crystal & system & functional & remark & impurity-induced excess boundary resistance (resistance × area) [fΩ m²] & areal resistance [fΩ m²] & R̄ [%] & area-normalised Landauer conductance, G/A [×10¹⁵ S/m²] \\
\hline
Ti-decorated Σ9 (114)[1$\bar{1}$0] symmetric tilt grain boundary in bcc W & substituted for W, areal solute concentration 1.17 atoms/nm² & LAK + Landauer transport & the same calculation in r2SCAN missed its lab check on pure metals' clean boundaries; may not be converged & 0.010 & 1.56 & 54.4 & 0.3495 \\
chlorine at a Σ5 (001) twist grain boundary in face-centered cubic iridium & substituted for Ir, areal solute concentration 2.71 atoms/nm² & PBEsol + Landauer transport & the same calculation in r2SCAN missed its lab check on pure metals' clean boundaries; may not be converged & 0.14 & 0.741 & 60.2 & 0.8124 \\